Computed values

r²SCAN+rVV10 gives SiH4 adsorbed on Si(100)-(2×1), with one F on each dimer atom (coverage 0.85 per nm², intact) a surface distortion energy of 0.02 eV, a ΔE_def of the adsorbate of 0.00 eV, an interaction energy of the deformed adsorbate and surface of -0.26 eV, a nonlocal dispersion component of E_ads of -0.15 eV, a change in zero-point energy upon adsorption of 0.05 eV and a maximum harmonic frequency of the adsorbate of 2261 cm⁻¹.

r²SCAN+rVV10 gives CrCp2 adsorbed on hydroxylated α-Al2O3(0001), with 15.3 bridging OH per nm² (non-dissociative adsorption, θ = 0.73 nm⁻²) a surface distortion energy of 0.02 eV, a ΔE_def of the adsorbate of 0.01 eV, an interaction energy of the deformed adsorbate and surface of -0.82 eV and a nonlocal dispersion component of E_ads of -0.43 eV.

r²SCAN+rVV10 gives 3-hexyne adsorbed on hydroxylated monoclinic ZrO2(-111), with 4.5 bridging OH per nm² (non-dissociative adsorption, θ = 0.75 nm⁻²) a surface distortion energy of 0.03 eV, a ΔE_def of the adsorbate of 0.02 eV, an interaction energy of the deformed adsorbate and surface of -0.86 eV and a nonlocal dispersion component of E_ads of -0.46 eV.

r²SCAN+rVV10 gives O3 adsorbed on amorphous SiO2 with 4.1 Si-CH3 per nm² (coverage 0.69 per nm², intact) (remark: one small patch, and a learned potential made the glass; at best metastable, as a reacted form is lower in r2SCAN+rVV10) a surface distortion energy of 0.01 eV, a ΔE_def of the adsorbate of 0.00 eV, an interaction energy of the deformed adsorbate and surface of -0.37 eV, a nonlocal dispersion component of E_ads of -0.21 eV, a change in zero-point energy upon adsorption of 0.03 eV and a maximum harmonic frequency of the adsorbate of 1238 cm⁻¹.

r²SCAN+rVV10 predicts that HNEtMe adsorbed on fluorinated monoclinic HfO2(-111), with 18.3 F per nm² (non-dissociative adsorption, θ = 0.76 nm⁻²) (remark: the surface is metastable, as it has a lower form; a bond of the surface opens) has a surface distortion energy of 1.14 eV, a ΔE_def of the adsorbate of 0.13 eV, an interaction energy of the deformed adsorbate and surface of -2.79 eV and a nonlocal dispersion component of E_ads of -0.23 eV.

r²SCAN+rVV10 gives HfCp(NMe2)3 adsorbed on bare Cu(111) (coverage 0.67 per nm², intact) a surface distortion energy of 0.62 eV, a ΔE_def of the adsorbate of 1.16 eV, an interaction energy of the deformed adsorbate and surface of -3.29 eV and a nonlocal dispersion component of E_ads of -1.21 eV.

r²SCAN+rVV10 predicts that tricarbonyl(1,3-cyclohexadiene)ruthenium adsorbed on bare TiN(100) (non-dissociative adsorption, θ = 0.86 nm⁻²) has a surface distortion energy of 1.06 eV, a ΔE_def of the adsorbate of 1.30 eV, an interaction energy of the deformed adsorbate and surface of -3.97 eV and a nonlocal dispersion component of E_ads of -0.74 eV.

r²SCAN+rVV10 gives In(acac)3 adsorbed on bare wurtzite ZnO(10-10) (non-dissociative adsorption, θ = 0.54 nm⁻²) (remark: partly dissociated, with a bond stretched by over 18%) a surface distortion energy of 1.61 eV, a ΔE_def of the adsorbate of 3.85 eV, an interaction energy of the deformed adsorbate and surface of -9.56 eV and a nonlocal dispersion component of E_ads of -1.28 eV.

r²SCAN+rVV10 predicts that Co(CO)3(NO) adsorbed on the clean Ru(0001) surface (non-dissociative adsorption, θ = 0.99 nm⁻²) (remark: partly dissociated, with a bond stretched by over 18%) has a surface distortion energy of 0.33 eV, a ΔE_def of the adsorbate of 3.48 eV, an interaction energy of the deformed adsorbate and surface of -7.98 eV and a nonlocal dispersion component of E_ads of -0.82 eV.